{"formula": "SnO", "case": "sheet, +2% uniaxial strain along a shortest lattice vector", "xc": "PBE+D3(BJ)", "energy difference ΔE with respect to the unstrained lattice [meV/atom]": -0.137, "σ2D (uniaxial, tensile positive) [N/m]": -0.065}
{"formula": "wurtzite ZnS", "sg": "P63mc", "case": "-2.4% biaxial strain in the (11-20) plane", "xc": "Stillinger-Weber (force field)", "energy difference ΔE with respect to the unstrained lattice [meV/atom]": 8.080, "average in-plane stress (tensile positive) [GPa]": -3.031}
{"formula": "tetragonal CoNi4Si10", "sg": "I4/mmm", "case": "-1% biaxial strain parallel to (001)", "xc": "PET-OMat-S (machine-learned potential)", "energy difference ΔE with respect to the unstrained lattice [meV/atom]": 1.149, "average in-plane stress (tensile positive) [GPa]": -1.386}
{"formula": "orthorhombic SiGe", "sg": "Pmm2", "case": "(001) biaxial strain, ε∥ = +2.4%, ε⊥ = 0", "xc": "Tersoff (force field)", "energy difference ΔE with respect to the unstrained lattice [meV/atom]": 14.52, "average in-plane stress (tensile positive) [GPa]": 4.328}
{"formula": "MgCd2ZnTe4", "sg": "Cm", "case": "+1% uniaxial strain along [001]", "xc": "MACE-MPA-0+D3(BJ) (machine-learned potential)", "energy difference ΔE with respect to the unstrained lattice [meV/atom]": 0.387, "uniaxial stress σ (positive in tension) [GPa]": 0.382}
{"formula": "monoclinic MgCdZnO3", "sg": "P21", "case": "(001) biaxial strain, ε∥ = +3%, ε⊥ = 0", "xc": "MACE-MPA-0+D3(BJ) (machine-learned potential)", "energy difference ΔE with respect to the unstrained lattice [meV/atom]": 18.48, "average in-plane stress (tensile positive) [GPa]": 6.907}
{"formula": "monoclinic AlBN2", "sg": "Cm", "case": "+0.5% biaxial strain parallel to (001)", "xc": "PET-OMat-S (machine-learned potential)", "energy difference ΔE with respect to the unstrained lattice [meV/atom]": 0.679, "average in-plane stress (tensile positive) [GPa]": 2.468}
{"formula": "trigonal Sc2Ge2Te5", "sg": "P-3m1", "case": "uniaxially strained by -3.6% along [0001]", "xc": "rev-vdW-DF2", "energy difference ΔE with respect to the unstrained lattice [meV/atom]": 5.983, "uniaxial stress σ (positive in tension) [GPa]": -1.889}
{"formula": "tetragonal ZrSnSe4", "sg": "I-4", "case": "+1.5% biaxial strain parallel to (110)", "xc": "DFT-PBEsol", "energy difference ΔE with respect to the unstrained lattice [meV/atom]": 0.989, "average in-plane stress (tensile positive) [GPa]": 0.447}
{"formula": "cubic AlN", "sg": "F-43m", "case": "uniaxially strained by -2% along [001]", "xc": "RPBE", "energy difference ΔE with respect to the unstrained lattice [meV/atom]": 2.332, "uniaxial stress σ (positive in tension) [GPa]": -3.365}
{"formula": "trigonal ScLuO3", "sg": "P3m1", "case": "+0.8% biaxial strain parallel to (0001)", "xc": "DFT-PBE", "energy difference ΔE with respect to the unstrained lattice [meV/atom]": 1.370, "average in-plane stress (tensile positive) [GPa]": 2.219}
{"formula": "ZB InAs", "case": "+2.25% biaxial strain parallel to (110)", "xc": "GFN1-xTB (tight binding)", "energy difference ΔE with respect to the unstrained lattice [meV/atom]": 6.408, "average in-plane stress (tensile positive) [GPa]": 1.661}
{"formula": "orthorhombic FeCo3", "sg": "Pmm2", "case": "-1% biaxial strain parallel to (001)", "xc": "CHGNet 0.3.0 (machine-learned potential)", "energy difference ΔE with respect to the unstrained lattice [meV/atom]": 1.012, "average in-plane stress (tensile positive) [GPa]": -1.294}
{"formula": "tetragonal Ga2PAs", "sg": "P-4m2", "case": "[110]–[001] shear strain: +0.75%", "xc": "DFT-PBE", "energy difference ΔE with respect to the unstrained lattice [meV/atom]": 0.226, "shearing stress [GPa]": 0.429}
{"formula": "tetragonal GeSc2Te4", "sg": "I-4m2", "case": "(001) biaxial strain, ε∥ = +2.4%, ε⊥ = 0", "xc": "MACE-MPA-0 (machine-learned potential)", "energy difference ΔE with respect to the unstrained lattice [meV/atom]": 11.72, "average in-plane stress (tensile positive) [GPa]": 2.485}
{"formula": "rhombohedral Fe3TeO6", "sg": "R3", "case": "+1.5% axial strain along [0001] at fixed cross-section", "xc": "SevenNet-0 (machine-learned potential)", "energy difference ΔE with respect to the unstrained lattice [meV/atom]": 0.975, "uniaxial stress σ (positive in tension) [GPa]": 1.787}
{"formula": "LaLuO3", "sg": "P3m1", "case": "+2.4% biaxial strain in the (0001) plane, other dimensions held", "xc": "PBE+D3(BJ)", "energy difference ΔE with respect to the unstrained lattice [meV/atom]": 17.20, "average in-plane stress (tensile positive) [GPa]": 7.698}
{"formula": "orthorhombic BN", "sg": "Fmm2", "case": "uniaxially strained by +1% along [010]", "xc": "GFN1-xTB (tight binding)", "energy difference ΔE with respect to the unstrained lattice [meV/atom]": 0.030, "uniaxial stress σ (positive in tension) [GPa]": 0.097}
{"formula": "MnP-type NiSi", "case": "-1.2% biaxial strain parallel to (100)", "xc": "PET-OMAD-S (machine-learned potential)", "energy difference ΔE with respect to the unstrained lattice [meV/atom]": 2.470, "average in-plane stress (tensile positive) [GPa]": -2.773}
{"formula": "Si5C3Ge2", "sg": "R3m", "case": "+3.38% shear strain between [0001] and [1-100]", "xc": "PET-OMAD-S (machine-learned potential)", "energy difference ΔE with respect to the unstrained lattice [meV/atom]": 2.888, "shearing stress [GPa]": 1.938}
{"formula": "zircon-type LaVO4", "case": "+1% biaxial strain parallel to (100)", "xc": "DFT-r2SCAN", "energy difference ΔE with respect to the unstrained lattice [meV/atom]": 2.410, "average in-plane stress (tensile positive) [GPa]": 2.744}
{"formula": "hexagonal Ni6GaSn", "sg": "P-6m2", "case": "(0001) biaxial strain, ε∥ = +3.6%, ε⊥ = 0", "xc": "DFT (LDA)", "energy difference ΔE with respect to the unstrained lattice [meV/atom]": 38.72, "average in-plane stress (tensile positive) [GPa]": 14.03}
{"formula": "tetragonal SrCaZrTiO6", "sg": "I-4", "case": "uniaxially strained by +2% along [100]", "xc": "PET-MAD-S 1.6+D3(BJ) (machine-learned potential)", "energy difference ΔE with respect to the unstrained lattice [meV/atom]": 3.299, "uniaxial stress σ (positive in tension) [GPa]": 4.244}
{"formula": "SnGe3Se4", "sg": "Pm", "case": "-1% uniaxial strain along [100]", "xc": "DFT (LDA)", "energy difference ΔE with respect to the unstrained lattice [meV/atom]": 0.186, "uniaxial stress σ (positive in tension) [GPa]": -0.279}
{"formula": "rhombohedral PbSnSSe", "sg": "R3m", "case": "(0001) biaxial strain, ε∥ = +1.6%, ε⊥ = 0", "xc": "LAK", "remark": "doubtful: it relaxed to a cell whose proportions differ from the given one's by over 8%", "energy difference ΔE with respect to the unstrained lattice [meV/atom]": 4.205, "average in-plane stress (tensile positive) [GPa]": 1.370}
{"formula": "monoclinic SnSi3O8", "sg": "C2", "case": "uniaxially strained by +1.5% along [010]", "xc": "rigid-ion Morse (force field)", "energy difference ΔE with respect to the unstrained lattice [meV/atom]": 0.245, "uniaxial stress σ (positive in tension) [GPa]": 0.385}
{"formula": "trigonal Ge5Si7", "sg": "P3m1", "case": "uniaxially strained by -2% along [1-100]", "xc": "GFN1-xTB (tight binding)", "energy difference ΔE with respect to the unstrained lattice [meV/atom]": 3.225, "uniaxial stress σ (positive in tension) [GPa]": -2.180}
{"formula": "tetragonal PtZnAl4", "sg": "I422", "case": "uniaxially strained by +1.6% along [001]", "xc": "PET-OMAD-S (machine-learned potential)", "energy difference ΔE with respect to the unstrained lattice [meV/atom]": 1.554, "uniaxial stress σ (positive in tension) [GPa]": 1.846}
{"formula": "2H-AuAlO2", "case": "-0.5% biaxial strain parallel to (0001)", "xc": "SevenNet-0 (machine-learned potential)", "energy difference ΔE with respect to the unstrained lattice [meV/atom]": 0.509, "average in-plane stress (tensile positive) [GPa]": -1.423}
{"formula": "SnSiGe2", "sg": "P3m1", "case": "-2.4% uniaxial strain along [11-20]", "xc": "DFT-r2SCAN", "energy difference ΔE with respect to the unstrained lattice [meV/atom]": 5.289, "uniaxial stress σ (positive in tension) [GPa]": -2.830}
{"formula": "trigonal In2Ga2SSe3", "sg": "P3m1", "case": "+4.5% biaxial strain parallel to (0001)", "xc": "PBE+D3(BJ)", "energy difference ΔE with respect to the unstrained lattice [meV/atom]": 26.31, "average in-plane stress (tensile positive) [GPa]": 3.343}
{"formula": "Si2GeO6", "sg": "C2", "case": "+1.5% biaxial strain in the (001) plane", "xc": "rigid-ion Morse (force field)", "energy difference ΔE with respect to the unstrained lattice [meV/atom]": 1.346, "average in-plane stress (tensile positive) [GPa]": 1.051}